DFT-r2SCAN predicts that Ca11Ba (#191) has a magnetic moment of 0.00 μB/atom. r2SCAN+U predicts that Mo2FeCsO8 (#164) has a magnetic moment of 0.00 μB/atom. DFT-r2SCAN gives ZnIr3Ni4 (#12) a magnetic moment of 0.42 μB/atom. r2SCAN+U gives PdMnCuO4 (#74) a magnetic moment of 0.00 μB/atom. r2SCAN+U gives FePtSnO6 (P42nm) a magnetic moment of 0.00 μB/atom. DFT-r2SCAN predicts that BaCuInF7 (C2/c) has a magnetic moment of 0.00 μB/atom. DFT-r2SCAN gives SrCu4TiO(PO4)4 (P4212) a magnetic moment of 0.00 μB/atom. r2SCAN+U+rVV10 predicts that CrHBr4 (C2/c) has a magnetic moment of 0.50 μB/atom. DFT-r2SCAN gives Y4FeBi (C2/c) a magnetic moment of 0.00 μB/atom. DFT-r2SCAN predicts that ZnCo2Fe8 (#12) has a magnetic moment of 2.26 μB/atom. r2SCAN+U gives YbCrF6 (R-3) a magnetic moment of 0.25 μB/atom. r2SCAN+U predicts that CoLi5Cl8 (#65) has a magnetic moment of 0.00 μB/atom. DFT-r2SCAN predicts that Al3Ga2Y3 (#63) has a magnetic moment of 0.00 μB/atom. r2SCAN+U+rVV10 gives PtCoCl6 (#15) a magnetic moment of 0.00 μB/atom. DFT-r2SCAN predicts that Y4Sc3Rh2 (C2/m) has a magnetic moment of 0.04 μB/atom. DFT-r2SCAN gives Ba10Ag4Au (R-3m) a magnetic moment of 0.05 μB/atom.